Computed values

Crystal & Symmetry & Method & net spin moment [Bohr magnetons per atom] \\
\hline
MnFeNi$_6$ & P4/mmm, No. 123 & DFT (PBE) & 1.24 \\